We ran HSE06 on a (0 0 1)-oriented surface of zirconium chromium boride (ZrCrB) (P4/nmm) (20.1 Å thick film) and found that its WF is 3.56 eV. When a (1 1 0)-oriented surface of intermetallic MgYPt2 (P4/mmm) (9.8 Å thick film) is calculated with PBEsol, the average nearest-neighbor distance ⟨dNN⟩ is 2.759 Å, the z_max − z_min of the slab's atomic positions is 7.546 Å and the minimum interatomic distance is 2.725 Å.